Compound & Case & Functional & Remark & Result \\
\hline
pristine Si(001)(2×1) & band of the scissor of SiH2 bonded to C and Ge (one mode per cell) at the reacting site after the step SiH3CH3(g) → SiH2CH3* + H* (at neighbouring atoms of two dimers in one row (bare Si and bare Ge)), supercell cross-section 2.4 nm² & r2SCAN+rVV10 & the product may have lower forms & harmonic wavenumber 936 cm-1; harmonic wavenumber with D in place of H 687 cm-1 \\
gaseous MoCp(CO)2(NO) & - & PBE0-D3(BJ) & - & dipole moment 3.78 D; HOMO energy -6.39 eV; calculated HOMO-LUMO gap 4.58 eV; zero-point energy 288.9 kJ/mol; standard entropy at 298 K 442 J/(mol K) \\
Ag_1 on Al(111) & - & r2SCAN+rVV10 & - & distance to the nearest Al atom (at the easiest hop's saddle) 2.51 Å; height above the clean surface's outermost atom (at the easiest hop's saddle) 1.93 Å; magnitude of its Hirshfeld spin moment (at the easiest hop's saddle) 0.00 μB \\
methylated amorphous SiO2 (a model of SiOCH), with 2.8 Si-CH3 and 1.4 OH per nm² & reaction [C4H12NSi]* + Ru(cymene)(chd) → [C4H12NSi]Ru(cymene)* + chd (Ru(cymene)(chd) = (1,3-cyclohexadiene)(p-cymene)ruthenium) at a full inhibitor layer of bis(dimethylamino)dimethylsilane (bound by SiMe2(NMe2)2 + H* → SiC4H12N* + C2H7N; 0.7 per nm²), 1.45 nm² cell, gas at 10 Pa & transition-state theory on ωB97M-V//r2SCAN+rVV10 & not checked against measurements; from a constrained structure, not a true saddle; one patch of a glass that a learned potential made; the products lie above the transition state; the slab may have a lower form; the top may be a constrained point on the way into the layer; with estimated vibrations & log10 of the net rate per site in s⁻¹, ignoring competing reactions (150 °C) -23.6; log10 of the net rate per site in s⁻¹, ignoring competing reactions (250 °C) -19.1; log10 of the net rate per site in s⁻¹, ignoring competing reactions (350 °C) -16.2 \\